crystal	symmetry	system	theory	remark	voltage on addition of one Li atom [V]	change in cell volume induced by one extra lithium atom [Å3]
Ni31Si12	P321	interstitial Li	r2SCAN	with one Ni atom pushed out of its site	-0.07	11.9
nickel platinum silicide (NiPt3Si4)	P2_1/m	point defect Li_i	r2SCAN	with one Ni atom pushed out of its site	-0.69	14.4